formula	space group	functional	Curie temperature [K]	mean field temperature [K]	Curie Weiss temperature [K]	magnon bandwidth [meV]	spin wave stiffness [meV Å²]	exchange stiffness [pJ/m]
CoF₆Fe	P1̄, no. 2	r²SCAN+U	406	567	-580	75	1240	5.0